Calculated properties

At the MACE-MPA-0+D3(BJ) (machine-learned potential) level, a (11-20)-oriented CaCdGeP2 surface (P6_3mc) (7.9 Å thick) shows a surface formation energy of 0.8 J m-2.

At the MACE-MPA-0 (machine-learned potential) level, a neutral oxygen monovacancy in wurtzite magnesium oxide (P6_3mc) (O-rich environment, 36 atoms per supercell) shows a formation energy E_f of 6.6 eV.